Cd3S2Te3Zn2 (#44) / PBEsol+D3 / energy relative to the composition-weighted average of Cd5S2Te3 and Zn5S2Te3 in their Imm2 forms: -3.655 meV/atom
Cd2S2Te3Zn3 (#8) / MS1 (remark: doubtful: it includes the strain energy of another functional's geometry) / energy relative to the composition-weighted average of Cd5S2Te3 and Zn5S2Te3 in their Imm2 forms: 5.004 meV/atom